Compound  System  Functional  Remark  Result
initially bare cubic TaN(100), then modified (N replaced by O: 5.2 per nm²)  recoil ejection of O from the surface, kick along the outward normal to the O atom, which has 2 O-Ta bonds to the surface and is outermost, 0.77 nm² cell at 0 K  r²SCAN+rVV10 on r²SCAN geometries  not checked against measurements; r2SCAN probably overstates the slab's magnetism  energy cost of removing a neutral oxygen atom with all atomic positions fixed 8.29 eV
amorphous Ga-Zn oxide (Ga:Zn = 2:1)  Ga atom (bonded to 4 O; 2.53 Å from the defect) at interstitial H (charge -1; as H on metal; nearest metals Ga at 1.6 Å, Ga at 2.0 Å, Ga at 2.5 Å, Ga at 3.1 Å and Zn at 3.4 Å)  DFT (r2SCAN)  such values missed their lab check; a learned potential made the glass; usually not the lowest form at this charge; the sign means little, as η is near 1  gallium-71 quadrupolar coupling C_Q 13.0 MHz; EFG asymmetry parameter η 0.96
initially bare W(110), then modified (added Cl: 7.1 per nm²)  recoil ejection of W from the surface, kick along the outward normal to the W atom, which has 10 W-W and 2 W-Cl bonds to the surface and lies 1.93 Å below the highest atom, 0.85 nm² cell at 0 K  r²SCAN+rVV10 on r²SCAN geometries  the same calculation in r2SCAN missed its lab check on differences between elements' cohesive energies; the free atom's calculated spin isn't the real one's  energy cost of removing a neutral tungsten atom with all atomic positions fixed 9.64 eV
t-phase Hf0.75Zr0.25O2 (P42/nmc) with 12.5% Gd (cation-site basis) and 3.12% compensating O vacancies (O-site basis)  0 GPa, Hf21Zr7Gd4O62 quasirandom supercell, single configuration  DFT (PBEsol)  the same calculation in r2SCAN+rVV10 missed its lab check; the cell is held, and may deform if free; linear only in small fields; nearer to cubic than to tetragonal  εr^S (static, mean) 35.1; lowest principal low-frequency permittivity at constant strain, electronic plus ionic 31.8; intermediate principal value of the clamped static dielectric tensor 33.5; highest principal static relative permittivity at constant strain 40.1